DFT results

hexagonal Ta₄CN₃ (space group P-6m2) was studied in r2SCAN, where its shear modulus equals 236 GPa and its tensile modulus equals 577 GPa.
Within r2SCAN, perovskite calcium metaplumbate is found to have a shear modulus of 58 GPa and a tensile modulus of 151 GPa.